Crystal, Space group, Method, Total magnetic moment per atom [μ_B/atom]
BiPo2O5F, P3m1, r²SCAN, 0.00
Cr2ZrO4, I41/a, r²SCAN, 0.00
MgReN₃, P2₁, r²SCAN, 0.00
BiBeNiO4, Pnma, r²SCAN+U, 0.14